First-principles data

Formula  System  Method  Energy of mixing from HfTiSe4 and ZrTiSe4 as such sheets [meV/atom]
HfZrTi₂Se₈  free-standing 2D crystal  SevenNet-0+D3(BJ) (machine-learned potential)  0.504